Calculated properties

Within DFT-LDA, Mo3Si2 (P4/mbm) is found to have an enthalpy of formation of -0.31 eV/atom.
Within DFT (r2SCAN), tetragonal Ca₅Ga (P4/mmm, no. 123) is found to have an enthalpy of formation of -0.17 eV/atom.
Bi2O2Te (I4/mmm) was studied in MACE-MPA-0 (machine-learned potential), where its enthalpy of formation equals -1.04 eV/atom.
Within PET-OMat-S (machine-learned potential), CaYCu2Ga4 (Amm2) is found to have an enthalpy of formation of -0.44 eV/atom.
tetragonal Au₂Nb₃ (I4/mmm, no. 139) was studied in MACE-MPA-0 (machine-learned potential), where its enthalpy of formation equals -0.14 eV/atom.
Within PET-OMAD-S+D3(BJ) (machine-learned potential), HP3-S₂Si is found to have an enthalpy of formation of -0.77 eV/atom. Measurements on S2Si (Ibam) find a formation enthalpy of -250.6 kJ/mol, or -0.8658 eV/atom (298 K).
monoclinic I₆Mg₂Zn (C2/m, no. 12) was studied in DFT-LDA, where its enthalpy of formation equals -1.21 eV/atom.
cubic MgYZn₂ (Fm-3m, no. 225) was studied in PET-MAD-S 1.6 (machine-learned potential), where its enthalpy of formation equals -0.35 eV/atom.
Within WC, orthorhombic GaI₃Na₂ (Immm, no. 71) is found to have an enthalpy of formation of -1.10 eV/atom.
trigonal AgH₆Rb₂Rh (P-3m1, no. 164) was studied in WC, where its enthalpy of formation equals -0.35 eV/atom.
NbAl (Pnma) was studied in rSCAN (remark: doubtful: it includes the strain energy of another functional's geometry), where its enthalpy of formation equals -0.31 eV/atom.
tetragonal CoSiTi (P4/nmm, no. 129) was studied in r²SCAN+rVV10, where its enthalpy of formation equals -0.73 eV/atom.
Within SOGGA, monoclinic Cu₂Ge₃O₈ (C2/m, no. 12) (remark: not the ground state) is found to have an enthalpy of formation of -1.32 eV/atom.
tetragonal ordered Ta₀.₅Nb₀.₅SiAs (P4mm, no. 99) was studied in WC, where its enthalpy of formation equals -0.62 eV/atom.
Within DFT (PBEsol), orthorhombic AsAuK₂ (Cmcm, no. 63) is found to have an enthalpy of formation of -0.48 eV/atom.
KZrSbO5 (C2/c) was studied in DFT (r2SCAN), where its enthalpy of formation equals -2.37 eV/atom.
Within hybrid DFT (HSE06), trigonal IInO₆Sr (P312, no. 149) is found to have an enthalpy of formation of -1.45 eV/atom.
Within WC, monoclinic ordered Ba₀.₅Ca₀.₅Mg₂SbBi (Cm, no. 8) (remark: doubtful: it includes the strain energy of another functional's geometry) is found to have an enthalpy of formation of -0.68 eV/atom.
Within DFT (r2SCAN), monoclinic CN₂Ti₃ (Cm, no. 8) is found to have an enthalpy of formation of -1.16 eV/atom.
Within DFT-LDA, tetragonal PdTa (P4/nmm, no. 129) is found to have an enthalpy of formation of -0.38 eV/atom.
Within DFT (PBEsol), orthorhombic S₃Te₄Zn₇ (Imm2, no. 44) is found to have an enthalpy of formation of -0.53 eV/atom.
Within PET-OMAD-S (machine-learned potential), TaZnGe2 (P4/mmm) is found to have an enthalpy of formation of 0.05 eV/atom.
Within DFT (r2SCAN), orthorhombic CoPdRuW (Pmmm, no. 47) is found to have an enthalpy of formation of 0.09 eV/atom.
Within SCAN, cubic AgCu₂Ti (Fm-3m, no. 225) (remark: doubtful: it includes the strain energy of another functional's geometry) is found to have an enthalpy of formation of -0.02 eV/atom.
V5Zn (Cmmm) was studied in PET-MAD-S 1.6 (machine-learned potential), where its enthalpy of formation equals 0.00 eV/atom.
Within BEEF-vdW, triclinic PtS₄Se₂Te₂Zr₃ (P1, no. 1) is found to have an enthalpy of formation of -1.08 eV/atom.
Within DFT (r2SCAN), Ga2Al5Sb7 (R3m) is found to have an enthalpy of formation of -0.26 eV/atom.
Within DFT (PBEsol), CuHg2GaSe3S (Cm) is found to have an enthalpy of formation of -0.34 eV/atom.
Within N12, cubic CdH₆IrNa (F-43m, no. 216) is found to have an enthalpy of formation of -0.08 eV/atom.
Within MACE-MPA-0 (machine-learned potential), TaV3Si2C2 (P3m1) is found to have an enthalpy of formation of -0.52 eV/atom.
Within DFT (r2SCAN), orthorhombic AgPtTi₄ (Cmmm, no. 65) is found to have an enthalpy of formation of -0.38 eV/atom.
monoclinic PtSSe (C2/m, no. 12) was studied in DFT-LDA (remark: doubtful: it includes the strain energy of another functional's geometry), where its enthalpy of formation equals -0.44 eV/atom.